Ca2AuGe (P21/m) | r2SCAN | average net Bader charge per Ca atom 1.39 e | average net Bader charge per Au atom -1.47 e | average net Bader charge per Ge atom -1.31 e
Sc6PtAs2Se3 (No. 12) | r2SCAN | average net Bader charge per Sc atom 1.66 e | average net Bader charge per Pt atom -2.07 e | average net Bader charge per As atom -1.78 e | average net Bader charge per Se atom -1.43 e